Simulation summary

1. gaseous MgHEt, name: ethylhydridomagnesium: G0W0@ωB97X-D3(BJ)//ωB97X-D3(BJ) (remark: not checked against measurements) BE of occupied level 8 (levels counted from the highest, degeneracies grouped) 23.4 eV
2. amorphous oxide with a metal composition of In:Ga:Zn = 1:3:6, In atom (bonded to 6 O; 2.67 Å from the defect) at an O vacancy holding two H (charge +2; as one H on metal and a hydroxyl; the missing O was bonded to 2 Ga and 1 Zn; nearest metals Ga at 1.8 Å, Ga at 1.9 Å, Zn at 2.6 Å, Zn at 3.2 Å and Ga at 3.4 Å): DFT-r2SCAN (remark: such values missed their lab check, which had only other elements; a learned potential made the glass) ¹¹⁵In quadrupolar coupling constant C_Q -242 MHz, ηQ 0.76
3. adsorbate-free Co (0001) facet, S atom (in F2S; bonded to 2 F, and to 3 Co of the surface) of reacted SF4 (split into F2S (on Co) and 2 × F (on Co)), adsorbate coverage of 1.19 per nm²: RPBE ΔSCF on r2SCAN+rVV10 geometries (remark: not checked against measurements; other products may be lower) EB(S 2p3/2) + Φ(adsorbate-free surface) − EB(S 2p3/2 of S bonded to 4 F in gas-phase SF4) -7.63 eV
4. hafnon (HfSiO4), pair made of substitutional B on the Si site and a H interstitial defect, charge +1, spin 1/2, about C1 symmetry, nucleus: O with 1 Si at 1.63 Å and 2 Hf at 2.09 to 2.33 Å, 2.87 Å from the atom with the most spin: r2SCAN on HSE06 geometries site spin magnetisation (Voronoi-cell integration) 0.022 electrons
5. aqueous MoO2(OH)-OMoO2OH + F⁻ reaction (Mo–O cleavage, MoO3 cluster model), +2 explicit H₂O, c(etchant) = 1 mol/L, metal first coordinates the entering group, alternative to the most favorable path found: r2SCAN-D4/SMD//B3LYP-D4 (remark: this method missed its lab check; the metal has fewer neighbors than in many solids, so may react far more easily than its film; the metal may hold too few waters; ωB97M-V's barriers on metals are below measured ones; forms with a further bridge, which can be much lower, were left out) largest free energy barrier at 25 °C measured from the reactants or any preceding minimum 43.2 kJ mol⁻¹
6. monoclinic ZrO2 [P21/c], C on O's site next to Ge on Zr's site, charge +2, at a 3-fold site of O, C1 symmetry, local vibrational mode: the 2nd highest of 2: PBEsol at r2SCAN's lattice (remark: its lab check passed, but had no case like this) harmonic frequency 1308 cm⁻¹
7. amorphous In-Ga-Zn oxide (In:Ga:Zn = 2:3:1), O atom (bonded to 3 Ga; 3.78 Å from the defect) at interstitial H (charge -1; as a hydroxyl; nearest metals Ga at 2.4 Å, Zn at 2.6 Å, In at 2.8 Å, Ga at 3.0 Å and Ga at 3.1 Å): HSE06 on r2SCAN geometries (remark: such values missed their lab check; a learned potential made the glass; metals trap two of the electrons, and in HSE06 such forms are almost never as stable as charge +1; includes a lasting rearrangement of the glass) electric quadrupole coupling constant C_Q of the O-17 nucleus 5.67 MHz
8. reaction of SiF3(CH2CH3) with H2O in water to give CH3(CH3) and SiF3(OH), undissociated solutes at 1 mol L⁻¹ in pure water, no explicit solvent molecules: PBE0-D3(BJ)/SMD//B3LYP-D4 (remark: checked against only a few measurements) change in Gibbs energy on reaction at 25 °C -84.6 kJ mol⁻¹
9. the product complex of the gas-phase abstraction MoCl5 + GeH3 → MoCl4 + GeH3Cl, triplet: PBE0-D3(BJ)//ωB97X-D3(BJ) (remark: not checked against measurements) H − H(separated reactants) at 298 K -253.1 kJ mol⁻¹
10. formation of Ta(HBr)(NH)Br4* from Ta(NH2)Br5* on the N-terminated (10-11) facet of ε-phase TaN: harmonic transition-state theory on rev-vdW-DF2 (remark: this method missed its lab check on barriers; only an estimate, as no saddle converged) log10 of the forward rate constant in s⁻¹ at 200 °C 0.0, log10 of the forward rate constant in s⁻¹ at 300 °C 2.4, log10 of the forward rate constant in s⁻¹ at 400 °C 4.1
11. amorphous InZnO_x (In/Zn = 1/5), In atom (neighbours O at 2.14, 2.17, 2.23, 2.31 and 2.34 Å; H at 1.81 Å; nearest metal Zn at 2.75 Å; 1.81 Å from the defect) at interstitial H (charge -1; as H on metal; nearest metals In at 1.8 Å, Zn at 1.8 Å, Zn at 2.8 Å, Zn at 2.9 Å and Zn at 3.0 Å): DFT-r2SCAN (remark: such values missed their lab check, which had only other elements; a learned potential made the glass; usually not the lowest form at this charge) ¹¹⁵In quadrupolar coupling constant C_Q 164 MHz, ηQ 0.78
12. the reaction RhCl(PF3)2* + Al* → Rh(PF3)2* + AlCl* on Rh(211) precovered with 5.6 Al per nm², 1.78 nm² cell: optB88-vdW//rev-vdW-DF2 (remark: the same calculation in rev-vdW-DF2 missed its lab check on clean surfaces' barriers; the clean surface was searched harder than the layer; the clean surface's cell may differ in width; the clean surface's value is doubtful; the top lies below the separated reactants or products) difference in gas-referenced transition-state energy between the covered and clean surfaces (covered − clean) 0.32 eV
13. wurtzite AlN [P63mc], S on N's site next to Si on Al's site, charge +1, spin 1/2, about Cs symmetry, nucleus: N with 1 Si at 1.78 Å and 3 Al at 1.93 Å, 1.78 Å from the atom with the most spin: r2SCAN on HSE06 geometries quadrupolar coupling constant CQ for nitrogen-14 1.02 MHz, site spin magnetisation (Voronoi-cell integration) 0.050 electrons
14. amorphous Si44O66 (SiOₓ, x = 1.5), one He atom, static, min.-energy site, 1 cell, d(center–nearest atom) = 3.1 Å in pristine glass, min. contact d(He···O) = 3.11 Å: r2SCAN+rVV10 (remark: the glass is a bond-switching model) net atomic charge on He (Bader) -0.01 e, largest shift in position of a host atom 0.00 angstrom, glass strain energy 0.00 eV
15. aqueous ligand substitution [Co(C2H8N2)(H2O)4]³⁺ + C2H8N2 → [Co(C2H8N2)2(H2O)2]³⁺ + 2 H2O, ligand, in any protonation state: ethylenediamine: LC-ωPBE-D3(BJ)/SMD//B3LYP-D4 with no outer waters (remark: the same calculation in ωB97M-V/SMD missed its lab check; the method's mean absolute error on like measurements is 10.4 log units) log₁₀ K_bind (25 °C) 28.0
16. H_i in a-In-Sn-Zn-O (In:Sn:Zn = 3:1:2), number of atoms: 145, sample index: 5: DFT-r2SCAN (remark: a learned potential made the glass; not checked against measurements; the RPA puts such levels lower in energy) thermodynamic transition level (+1/-1) below EC (most favorable site per charge state, only hydride configurations at q = -1) -1.45 eV
17. TaBr5 adsorbed on the Al-terminated Al3Ta(110) surface precovered with 17.2 Al atoms/nm², 1.4 nm² surface supercell: rev-vdW-DF2 net QTAIM charge on the adsorbate -1.58 e, work function change upon adsorption, ΔΦ 0.75 eV, highest-frequency harmonic mode of the adsorbate 219 cm⁻¹
18. a (001) superlattice of anatase TiO2 and GeO2, 2 and 1 cation planes in turn, stress-free, space group C2/c: DD-PBE0 on r2SCAN+rVV10 geometries (remark: not checked against measurements) theoretical E_gap 3.83 eV
19. gaseous TeMe2, name: dimethyltellurium: binary-encounter-Bethe (BEB) theory on G0W0 levels//ωB97X-D3(BJ) (remark: this method missed its lab check) total electron-impact ionization cross section at the peak 12.5 Å²
20. bare (111)-oriented Al, band of the skeletal bend at C bonded to three C and Ru (the lower in wavenumber of 2 such; 2 modes per cell) at the reacting site after the step Ru(dmbd)(CO)3 → Ru(dmbd)(CO)2* + CO* (dmbd = 2,3-dimethylbutadiene), 1.1 nm² supercell: rev-vdW-DF2 (remark: not checked against measurements; the product may have lower forms) IIR per cell (E ⊥ surface) 1.8 km/mol
21. the gas-phase dissociative electron attachment e⁻ + IrCp(NCMe) → IrCp⁻ + MeCN, NCMe: acetonitrile: B2GP-PLYP-D3(BJ)//ωB97X-D3(BJ) (remark: not checked against measurements) 0 K thermochemical threshold energy 2.12 eV
22. reaction Si3H8* → SiH3SiH2* + SiH3* on Ni/Si-terminated NiSi(111) precovered with 1.9 Me-amd per nm², 1.54 nm² cell, Me-amd: N,N'-dimethylacetamidinate: r2SCAN+rVV10//rev-vdW-DF2 (remark: not checked against measurements; the layer rearranges into a higher form than its reference, and a lower one may exist; an adsorbed state may be short-lived; it may split as it lands; the search may have missed a lower arrangement of the layer) reaction energy for separately adsorbed reactants and products -1.33 eV
23. am-HfO2 with 6.7 F per nm² of surface, ligand transfer F* + AlCl3 → Cl* + AlFCl2, which hands Cl to a top Hf atom (originally bonded to 5 F and 1 O), surface unit cell of 1.19 nm²: RPBE//r2SCAN+rVV10 (remark: r2SCAN+rVV10 missed its lab check on barriers; a higher saddle may lie on the way; one patch of a glass that a learned potential made; the barrier may be largely the molecule's release from another site; the saddle may be that of another motion; the surface is metastable, as it has a lower form) intrinsic barrier from the adsorbed state 0.28 eV, TS energy relative to separated reactants -0.33 eV, reverse reaction barrier with the products still adsorbed 0.51 eV, highest overall barrier between any state and a later state, with the desorption step counted 0.92 eV
24. uncovered Mo(110) substrate, one impact of a neutral 75 eV Ar atom, incidence: normal, impact parameters: 0.87 Å (first-layer Mo) and 0.84 Å (Mo, 2.1 Å deep), slab temperature: 0 K, depth origin: topmost host atom, positive downward: r2SCAN molecular dynamics (remark: one trajectory, not a mean) potential energy change at 362.1 fs 23.68 eV
25. alpha-Al2O3 [R-3c], Cl on O's site next to Ge on Al's site, charge +1, spin 1/2, about C1 symmetry, nucleus: Cl with 3 Al at 2.12 to 2.25 Å and 1 Ge at 2.38 Å, part of the defect, 2.38 Å from the atom with the most spin: DFT-HSE06 (remark: this charge is never the stable one; the isotropic part lacks core polarization; in a test radical the isotropic part was over 25% off the all-electron value) a_iso(³⁵Cl) 38.6 MHz, anisotropic ³⁵Cl hyperfine parameter b (A∥ = a + 2b) 10.2 MHz
26. amorphous SiO2 with a surface OH density of 4.1 nm⁻², band of the symmetric Si-O stretch of OH bonded to Si (one mode per cell) at the reacting site before the step O-H* + (O)2Hf(C5H5)(NMe2)* → (O)3Hf(C5H5)* + HNMe2 (earlier: HfCp(NMe2)3 binds at O-H and loses NMe2 as HNMe2, then the grafted group loses NMe2 as HNMe2 to another O-H), 1.5 nm² supercell: DFT-PBEsol (remark: not checked against measurements; one small patch, and a learned potential made the glass) IIR per cell (E ⊥ surface) 10 km/mol
27. Bi on Mo's site in amorphous MoN, mean over sites: DFT-r2SCAN (remark: a learned potential made the glass) QTAIM charge of Bi 0.83 e, Bader atomic volume of Bi 18.4 Å³, local moment on the Bi atom 0 Bohr magnetons, shortest Bi–X distance (X = any atom) 2.33 angstrom
28. elementary step Ir(CH2CHCH2)(CO)3* + * → Ir(CH2CHCH)(CO)3* + H* on Ir(111): rev-vdW-DF2 (remark: this method puts whole depositions too far uphill; a bond is so stretched that an adsorbate may be little more than its pieces; a ligand is bound by another atom than usual) reaction energy for separately adsorbed reactants and products 0.03 eV
29. rutile-phase TiO2 with 1 substitutional Ce on the Ti sublattice per 16-formula-unit supercell, stress-free, space group Cm, the ideal rutile cell's axes a ≤ b: PBEsol on r2SCAN+rVV10 geometries (remark: this method missed its lab check; the rutile cell can't hold a distortion that may lower it) optical dielectric constant along the a axis 7.20, ε∞ along b 7.21, ε∞ (E ∥ c) 8.61
30. substitutional Zr replacing one Ti atom at a depth of 4.2 Å beneath the TiN(100) surface: rev-vdW-DF2 height h of Zr above the top atoms of the bare surface -4.24 angstrom, displacement Δr of Zr from its nominal lattice site 0.01 angstrom, Zr–N nearest-neighbour distance 2.18 angstrom, Zr–Ti nearest-neighbour distance 2.99 angstrom, Bader net atomic charge Q(Zr) 1.93 e, largest host-lattice atomic displacement u_max 0.10 angstrom
31. AlN in the flat-layer P6_3/mmc-type hexagonal structure (planarity imposed), with Zn on 25% and Mo on 8.33% of cation sites, σ = 0, single SQS configuration, Al32Zn12Mo4N48: r2SCAN+rVV10 (remark: not checked against measurements; an electronic state is unsure; a structure has almost no gap, so the k-mesh may be too coarse; a structure wasn't relaxed in its final electronic state) energy relative to the wurtzite phase 198.1 meV per formula unit
32. RhSi [Pnma], Ir interstitial migration, cell setting with b < a < c: DFT-r2SCAN Bader charge on Ir in the most stable configuration -1.51 e, Ir magnetic moment in the lowest-energy configuration 0 Bohr magnetons, ground-state relaxation volume 21.0 Å³, minimum Ir-Si distance in the ground state 2.40 angstrom, minimum Ir-Rh distance in the ground state 2.84 angstrom